Within scalar-relativistic r2SCAN, a two-atom system of uncharged Mg and Cs in free space (lowest-energy spin-unrestricted solution found) (remark: spin-contaminated, so the true ground state's may differ) is found to have a net number of unpaired spins (0.8 Å apart) of 1 and a net number of unpaired spins (1.1 Å apart) of 1. Within harmonic transition-state theory on rev-vdW-DF2, the decomposition of surface-bound CH2OH to surface-bound CH2 and OH on silicon-terminated CoSi2(111) (remark: this method missed its lab check on barriers) is found to have a log10 of the forward rate constant in s⁻¹ (200 °C) of 9.2, a log10 of the forward rate constant in s⁻¹ (300 °C) of 9.8, a log10 of the forward rate constant in s⁻¹ (400 °C) of 10.1 and a log10 of the backward rate constant in s⁻¹ (300 °C, per site at unit coverages) of -0.3.